First-principles data

formula  system  functional  remark  result
regular Hf–O bond near the interface between amorphous InGa₃Zn₂O₈ and amorphous HfO₂ on top of it  1.6 Å into the amorphous HfO2 from interface 2, total charge 0, reaction: Hf-O + H2 → Hf-H + H-O  r2SCAN + harmonic transition-state theory  one path at one site in one model; only H's modes are counted, with one too many at the saddle; no tunnelling; not checked against measurements  k_f,H/k_f,D at 125 °C 1.5; k_f,H/k_f,D at 400 °C 1.4; reverse-rate isotope ratio, H over D, at T = 125 °C 2.1; reverse-rate isotope ratio, H over D, at T = 400 °C 1.5
an O vacancy near the interface of amorphous HfO2 on amorphous InGaZn4O7  5.5 Å into the amorphous HfO2 from interface 2, total charge +2, reaction: H in the O vacancy + H on a nearby anion → the vacancy + H2  r2SCAN + harmonic transition-state theory  one path at one site in one model; the H2 is bound to the site; more than one step, with one saddle converged; the reactants have a lower arrangement; only H's modes are counted; no tunnelling; not checked against measurements  k_f,H/k_f,D at 125 °C 3.3; k_f,H/k_f,D at 400 °C 2.1
singly coordinated O with a dangling bond, bonded to one Si, near the SiO₂/Si(001) interface, interface model 2  3.4 Å into the amorphous SiO2 from interface 2, total charge 0, reaction: O-H → bare O + H in a nearby bond  r2SCAN + harmonic transition-state theory  one path at one site in one model; an end point may not be fully relaxed; only H's modes are counted; no tunnelling; not checked against measurements  k_f,H/k_f,D at 125 °C 4.6; k_f,H/k_f,D at 400 °C 2.7; reverse-rate isotope ratio, H over D, at T = 125 °C 2.5; reverse-rate isotope ratio, H over D, at T = 400 °C 1.8
Si dangling bond bonded to two C atoms and one N atom near the interface between nitrided SiO₂ and 4H-SiC(11-20)  0.6 Å into the 4H-SiC from interface 1, total charge 0, reaction: Si-H + NH3 → Si-NH2 + H2  r2SCAN + harmonic transition-state theory  one path at one site in one model; only H's modes are counted, with one too many at the saddle; no tunnelling; not checked against measurements  k_f,H/k_f,D at 125 °C 2.3; k_f,H/k_f,D at 400 °C 1.5; reverse-rate isotope ratio, H over D, at T = 125 °C 0.9; reverse-rate isotope ratio, H over D, at T = 400 °C 1.0
O-vacancy defect near the interface of an amorphous SiO₂ film on amorphous InGaZnO₄ (model #2)  0.5 Å into the amorphous InGaZnO4 from interface 2, total charge 0, reaction: among the atoms of the O vacancy + H2, a step that breaks In-Si, Zn-O and H-H and forms In-O, In-O, In-O, In-H, Zn-O, Zn-O and Si-H  r2SCAN + harmonic transition-state theory  one path at one site in one model; a more direct path may be much lower; only H's modes are counted; no tunnelling; not checked against measurements  k_f,H/k_f,D at 125 °C 2.6; k_f,H/k_f,D at 400 °C 2.3; reverse-rate isotope ratio, H over D, at T = 125 °C 2.0; reverse-rate isotope ratio, H over D, at T = 400 °C 1.7
•Si≡SiO2 dangling-bond center close to the interface between SiO₂ and (110)-oriented Si₀.₇₅Ge₀.₂₅ biaxially strained to Si  1.4 Å into the amorphous SiO2 from interface 1, total charge 0, reaction: Si• + NH3 → Si-NH2 + H  r2SCAN + harmonic transition-state theory  one path at one site in one model; the released atom ends up bonded, not free; an end point may not be fully relaxed; more than one step, with one saddle converged; only H's modes are counted; no tunnelling; not checked against measurements  k_f,H/k_f,D at 125 °C 1.5; k_f,H/k_f,D at 400 °C 1.4
near-interface oxygen vacancy in a-Al₂O₃/a-InGa₃Zn₂O₈  1.2 Å into the amorphous Al2O3 from interface 1, total charge 0, reaction: the O vacancy + H2 → 2 H on its cations  r2SCAN + harmonic transition-state theory  one path at one site in one model; only H's modes are counted; no tunnelling; not checked against measurements  k_f,H/k_f,D at 125 °C 1.6; k_f,H/k_f,D at 400 °C 1.6
As dangling bond (backed by one Al, one Ga and one In) near the interface of Al₂O₃ on As-terminated In₀.₅Ga₀.₅As(001)  1.0 Å into the In0.5Ga0.5As from interface 2, the lower As-terminated (001) face of In0.5Ga0.5As against Al2O3, total charge 0, reaction: As-H → bare As + H in a nearby bond  r2SCAN + harmonic transition-state theory  one path at one site in one model; the bonds that change differ from those named; only H's modes are counted; no tunnelling; not checked against measurements  k_f,H/k_f,D at 125 °C 2.9; k_f,H/k_f,D at 400 °C 2.0
Si dangling bond back-bonded to two N and one O near the Si₂N₂O/Si(001) interface  3.5 Å into the amorphous Si2N2O from interface 1, total charge 0, reaction: Si-H + H′2 → Si-H′ + HH′  r2SCAN + harmonic transition-state theory  one path at one site in one model; only H's modes are counted; no tunnelling; not checked against measurements  k_f,H/k_f,D at 125 °C 2.3; k_f,H/k_f,D at 400 °C 2.1; reverse-rate isotope ratio, H over D, at T = 125 °C 1.8; reverse-rate isotope ratio, H over D, at T = 400 °C 1.9
an O vacancy near the interface of amorphous Al2O3 on bixbyite In2O3(001)  4.7 Å into the bixbyite In2O3 from interface 1, total charge +2, reaction: H in the O vacancy + H on a nearby anion → the vacancy + H2  r2SCAN + harmonic transition-state theory  one path at one site in one model; the H2 is bound to the site; only H's modes are counted, with one too many at the saddle; no tunnelling; not checked against measurements  k_f,H/k_f,D at 125 °C 1.7; k_f,H/k_f,D at 400 °C 1.3
near-interface oxygen vacancy in a-Al₂O₃/a-In₃GaZn₂O₈  2.1 Å into the amorphous Al2O3 from interface 2, total charge +1, reaction: H in the O vacancy → the vacancy + H on a nearby anion  r2SCAN + harmonic transition-state theory  one path at one site in one model; only H's modes are counted, with one too many at the saddle; no tunnelling; not checked against measurements  k_f,H/k_f,D at 125 °C 0.8; k_f,H/k_f,D at 400 °C 0.9
Si dangling bond back-bonded to two N and one O near the Si₄O₅N₂/Si(001) interface  1.9 Å into the amorphous Si4O5N2 from interface 1, total charge 0, reaction: Si-H + H2O → Si-OH + H2  r2SCAN + harmonic transition-state theory  one path at one site in one model; only H's modes are counted; no tunnelling; not checked against measurements  k_f,H/k_f,D at 125 °C 4.0; k_f,H/k_f,D at 400 °C 2.5; reverse-rate isotope ratio, H over D, at T = 125 °C 1.3; reverse-rate isotope ratio, H over D, at T = 400 °C 1.6
N dangling bond bonded to two Si, close to the interface of Si₃N₄ on polar GaN faces  2.7 Å into the amorphous Si3N4 from interface 1, the Ga face, (0001), of GaN against Si3N4, total charge 0, reaction: N-H + H′2 → N-H′ + HH′  r2SCAN + harmonic transition-state theory  one path at one site in one model; the bonds that change differ from those named; more than one step, with one saddle converged; only H's modes are counted, with one too many at the saddle; no tunnelling; not checked against measurements  k_f,H/k_f,D at 125 °C 1.4; k_f,H/k_f,D at 400 °C 1.2; reverse-rate isotope ratio, H over D, at T = 125 °C 0.9; reverse-rate isotope ratio, H over D, at T = 400 °C 1.0
a regular In-O bond near the interface of amorphous Al2O3 on amorphous InGaZnO4  2.0 Å into the amorphous InGaZnO4 from interface 1, total charge 0, reaction: In-O + H2 → In-H + H-O  r2SCAN + harmonic transition-state theory  one path at one site in one model; the bonds that change differ from those named; only H's modes are counted; no tunnelling; not checked against measurements  k_f,H/k_f,D at 125 °C 2.3; k_f,H/k_f,D at 400 °C 2.1; reverse-rate isotope ratio, H over D, at T = 125 °C 3.4; reverse-rate isotope ratio, H over D, at T = 400 °C 2.3
three-coordinated Si defect (2 × Si, 1 × O neighbors) near the interface of Si(001) with a SiO₂/HfO₂ stack, SiO₂ next to the Si  0.5 Å into the Si from interface 4, the lower (001) face of Si against SiO2, total charge 0, reaction: Si-H → bare Si + H on a nearby anion  r2SCAN + harmonic transition-state theory  one path at one site in one model; only H's modes are counted, with one too many at the saddle; no tunnelling; the same calculation in HSE06 missed its lab check  k_f,H/k_f,D at 125 °C 1.3; k_f,H/k_f,D at 400 °C 1.2
Ge dangling bond back-bonded to three Ge atoms near the GeO₂/Ge(001) interface  0.9 Å into the Ge from interface 1, total charge 0, reaction: Ge• + HF → Ge-F + H  r2SCAN + harmonic transition-state theory  one path at one site in one model; a route with other bond changes is lower; may include a change elsewhere in the stack; only H's modes are counted; no tunnelling; not checked against measurements  k_f,H/k_f,D at 125 °C 6.5; k_f,H/k_f,D at 400 °C 2.8
an O vacancy near the interface of Hf0.5Zr0.5O2/SiO2 on Si(001)  1.7 Å into the amorphous Hf0.5Zr0.5O2 from interface 2, the first interface of SiO2 with Hf0.5Zr0.5O2, total charge +1, reaction: H in the O vacancy → the vacancy + H on a nearby anion  r2SCAN + harmonic transition-state theory  one path at one site in one model; only H's modes are counted; no tunnelling; not checked against measurements  k_f,H/k_f,D at 125 °C 2.0; k_f,H/k_f,D at 400 °C 1.6; reverse-rate isotope ratio, H over D, at T = 125 °C 3.6; reverse-rate isotope ratio, H over D, at T = 400 °C 2.3
a regular Si-O bond near the interface of HfO2/SiO2 on Si0.75Ge0.25(001) strained to Si  0.5 Å into the amorphous SiO2 from interface 1, the upper (001) face of Si0.75Ge0.25 against SiO2, total charge 0, reaction: Si-O + H2 → Si-H + H-O  r2SCAN + harmonic transition-state theory  one path at one site in one model; may include a change elsewhere in the stack; the reactants have a lower arrangement; only H's modes are counted; no tunnelling; not checked against measurements  k_f,H/k_f,D at 125 °C 1.9; k_f,H/k_f,D at 400 °C 2.0
regular Al–O bond near the interface between amorphous Al₂O₃ and amorphous ZrO₂ on top of it  1.0 Å into the amorphous Al2O3 from interface 1, total charge 0, reaction: Al-O + H2 → Al-H + H-O  r2SCAN + harmonic transition-state theory  one path at one site in one model; only H's modes are counted, with one too many at the saddle; no tunnelling; not checked against measurements  k_f,H/k_f,D at 125 °C 1.3; k_f,H/k_f,D at 400 °C 1.2; reverse-rate isotope ratio, H over D, at T = 125 °C 1.2; reverse-rate isotope ratio, H over D, at T = 400 °C 1.0